First-principles data

tetragonal MgCs2GeTe4 (I-42m)
functional: PBEsol
C13: 7.47 GPa
C33: 47.67 GPa
C44: 6.73 GPa
ν_VRH: 0.295
polycrystalline longitudinal sound velocity: 2.385 km/s
vt (polycrystal): 1.286 km/s

rhombohedral Al4AsSb3 (R3m)
functional: HSE06
C13: 30.76 GPa
C33: 120.2 GPa
C44: 30.85 GPa
ν_VRH: 0.256
empirical-model Hv: 5.234 GPa
polycrystalline longitudinal sound velocity: 5.075 km/s